r2SCAN run on FeSb₃ (Im3̄), Ni atom occupying a Fe lattice site (NiFe), 1 in 8 finished: largest local magnetic moment (spin contribution) = 1.202 Bohr magnetons
HSE06 run on (112̄0)-oriented SeTeZn₂ surface (P3m1), 4.1 Å film finished: theoretical smallest valence-to-conduction band gap at the same k-point = 3.655 eV; vs expt.: bulk ZnSe0.5Te0.5 (alloy, F-43m): band gap = 2.3 eV